| compound | space group | case | theory | remark | result |
|---|---|---|---|---|---|
| bare β-Si3N4(10-10) | - | S atom (bonded to H and C, and to Si of the surface) of intact adsorbed EtSH, coverage 0.76 per nm² | r²SCAN on r²SCAN+rVV10 geometries | - | S Bader charge (ground state) -0.19 e; atoms-in-molecules (AIM) charge on S with the core vacancy present and its charge counted -0.16 e; Bader electron gain ΔN of the adsorbate in response to core ionization (overestimates the transferred charge) 0.22 |
| Al<sub>3</sub>Ru<sub>2</sub> | I4/mmm, #139 | S bound to the Al vacancy, symmetry-distinct Al site of lowest energy, 4 S–Ru and 5 S–Al contacts | r²SCAN | - | q<sub>Bader</sub>(S) -0.84 e; sulfur atomic volume V from Bader partitioning 14.9 Å³ |
| molybdenite (MoS<sub>2</sub>) | P6<sub>3</sub>/mmc, #194 | Ti<sub>Mo</sub>-O<sub>S</sub> pair, 2H stacking, cell parameters taken from experiment, defect charge -2 | r²SCAN | - | Bader atomic charge at a single S site (distance to defect centre: 2.4 Å) -0.72 e; mean Bader charge on 2 Mo atoms at 2.4 Å from the defect centre 1.37 e; mean Bader charge on 2 S atoms at 2.6 Å from the defect centre -0.75 e; mean Bader charge on 2 S atoms at 3.2 Å from the defect centre -0.75 e; mean Bader charge on 2 Mo atoms at 3.4 Å from the defect centre 1.23 e; mean Bader charge on 2 S atoms at 3.4 Å from the defect centre -0.67 e |
| NH-terminated TiN(111) (1 ML of NH on the sites of the next N layer) | - | S atom (in CH3O3S, which has no bond to the surface; bonded to 3 O and C) of reacted MeSO3H (split into CH3O3S (with no bond to the surface) and H (on N)), coverage 1.08 × 10¹⁴ cm⁻² | r²SCAN on r²SCAN+rVV10 geometries | an idealized termination; other products may be lower | S Bader charge (ground state) 3.24 e |
| monoclinic HfO2 | P21/c | S on O's site next to Sn on Hf's site, charge +2, on the O site with 3 Hf at 2.04 to 2.14 Å, atom: S with 1 O at 1.72 Å and 4 Hf at 2.48 to 3.30 Å, part of the defect | r²SCAN | - | net Bader charge on S in the ground state -0.12 e |
| single S atom inserted into amorphous W<sub>2</sub>N | - | in one cell, at the highest saddle of the easiest endless path, with nearby atoms W 2.28, W 2.28, W 2.32, W 2.36, N 2.40, N 2.58, W 2.86 Å away | r²SCAN | a learned potential made the glass | Bader atomic charge q(S) -0.99 e; approximate V̄_S per atom 15.3 Å³; greatest distance moved by a host atom (one of the tungsten atoms) 0.55 angstrom |
| single S atom inserted into amorphous Ti<sub>42</sub>Si<sub>8</sub>N<sub>50</sub> | - | in one cell, at the most stable site, with nearby atoms Ti 2.35, Ti 2.40, Ti 2.46, Ti 2.48, Si 2.61 Å away | r²SCAN | a most stable site has a host atom moved to another place, and a lower one may have been missed; a learned potential made the glass | Bader atomic charge q(S) -1.16 e; approximate V̄_S per atom 4.7 Å³; ΔM on S incorporation -0.83 μB; greatest distance moved by a host atom (one of the nitrogen atoms) 3.14 angstrom |